Task: estimate the r2SCAN+rVV10 result for Cs2YbZnF6 (#225).
Answer: mean atomic volume 16.7 Å³/atom

Task: estimate the r2SCAN+rVV10 result for La3SbSe3 (#161).
Answer: mean atomic volume 28.1 Å³/atom

Q: What does r2SCAN meta-GGA give for MgRh4As2 (P42/mnm)?
A: The mean atomic volume is 15.7 Å³/atom.

Task: estimate the r2SCAN meta-GGA result for Mn4FeIr3N (#123).
Answer: mean atomic volume 12.5 Å³/atom

Task: estimate the r2SCAN+U result for NaFeF6 (#148).
Answer: mean atomic volume 13.1 Å³/atom

Task: estimate the r2SCAN meta-GGA result for Cs2KCu3F12 (#12).
Answer: mean atomic volume 15.7 Å³/atom

Task: estimate the r2SCAN+D4 result for SiH2Se (#82).
Answer: mean atomic volume 19.2 Å³/atom

Q: What does r2SCAN meta-GGA give for WMnFe (Imma)?
A: The mean atomic volume is 12.8 Å³/atom.